Crystal; Theory; Remark; Thermochemical onset at 0 K [eV]
the gas-phase dissociative ionization e⁻ + GeMe2I → GeMe2⁺ + I + 2 e⁻; ωB97M-V//ωB97X-D3(BJ); not checked against measurements; 9.62
gas-phase dissociative ionization e⁻ + ZrCpMe2 → ZrMe2⁺ + Cp + 2 e⁻; CCSD(T)//ωB97X-D3(BJ); not checked against measurements; 10.92